Simulation summary

compound, system, method, remark, result
GaAs (gallium arsenide), "Se substitutional on As neighboring the H interstitial (Se_{As}–H_{i}), total magnetic moment 0 μB for q = +2 and 1 μB for q = +1, metastable configuration at q = +1", HISS + one-dimensional multiphonon theory with HSE06 coupling, "one charge is never the lowest (negative U); the pair isn't bound at some charges; such values missed their lab check badly, and real capture can be far faster", "hole trapping cross-section at room temperature, direct multiphonon mechanism, trap charge +1 before capture 9.3e-21 cm²"
AlN (aluminum nitride), "O interstitial (O_{i}), N↑ − N↓ equivalent to 0 μB at q = 0 and 1 μB at q = -1", DD-r2SCAN + one-dimensional multiphonon theory with HSE06 coupling, "one charge is never the lowest (negative U); the carrier changes its orbital on the way; one vibration describes it poorly; from an extrapolated curve; such values missed their lab check badly, and real capture can be far faster", "direct non-radiative multiphonon capture cross-section for electrons at room temperature, defect initially in charge state 0 6.9e-22 cm²"
4H-SiC, "Mg substitutional on Si neighboring a P substitutional on C (MgSi–PC), on the quasi-cubic site of C and the quasi-cubic site of Si, net spin 3 μB at charge +2 and 2 μB at charge +1", DD-r2SCAN + one-dimensional multiphonon theory with HSE06 coupling, "the spin is unsure; such values missed their lab check badly, and real capture can be far faster", "hole trapping cross-section at room temperature, direct multiphonon mechanism, trap charge +1 before capture 1.3e-17 cm²"
GaN (gallium nitride), "P substitutional on N neighboring a N vacancy (PN–VN), total magnetic moment 0 μB for q = +1 and 1 μB for q = 0, metastable configuration at q = +1", HISS + one-dimensional multiphonon theory with HSE06 coupling, "from an extrapolated curve; other routes probably dominate; such values missed their lab check badly, and real capture can be far faster", "direct non-radiative multiphonon capture cross-section for electrons at room temperature, defect initially in charge state +1 2.1e-14 cm²"